Computed values

trigonal SnAl2ZnO6 (space group P-3m1) by HSE06 -> calculated Eg 0.25 eV
orthorhombic VFeAgO4 (space group Imma) by PBE+U -> mean atomic volume 12.4 Å^3/atom
antimony sulfide (Sb2S3), two-dimensional crystal by BLYP -> IP 5.73 eV
WP2 (space group C2/m), +6.75% shear strain between [010] and [001] by PBE -> density of states within about 0.2 eV of the Fermi energy 0.255 states/eV per atom, strain-induced change in total energy 15.38 meV atom⁻¹, σ_shear 4.643 GPa